DFT results

At the rev-vdW-DF2//r²SCAN+rVV10 level, the reaction GeCl2(g) → GeCl2* (addition to dangling bonds; the Ge atom bridges the two sites) at the two atoms of one dimer (bare Si and bare Si) on Si(001)-(2×1):H surface, apart from the reacting sites (2.36 nm² simulation cell) (remark: r2SCAN+rVV10 missed its lab check on barriers; a barrierless path may exist; a lower path may exist) shows an E$_a$ (relative to the adsorbed state) of 1.25 eV, a relative energy of the transition state (zero = separated reactants) of -0.85 eV and a backward reaction barrier of 0.64 eV.
According to HSE06-D3(BJ)//r²SCAN+rVV10, the reaction HfCp(NMe2)3 → Hf(C5H5)(NMe2)2* + NMe2* (opening one of the surface's Si-O bonds; HfCp(NMe2)3 = (cyclopentadienyl)tris(dimethylamido)hafnium) on dried a-SiO$_2$ substrate with strained Si exposed at the surface and free OH at 1.4 groups/nm² (1.45 nm² periodic slab model) (remark: r2SCAN+rVV10 missed its lab check on barriers; a lower path may exist; an unconfirmed saddle; one patch of a glass that a learned potential made; the adsorbed molecule has a nearly broken bond; the slab has a lower form) has an activation energy E$_a$ referenced to the adsorbed state of 1.25 eV.